Calculated properties

1. BaPtWO6 [P312]: GGA-PBEsol static dielectric constant ε0 14.4
2. ZnHfF6 [R-3], on the lattice of ZnTiF6: GGA-PBEsol static dielectric constant ε0 7.7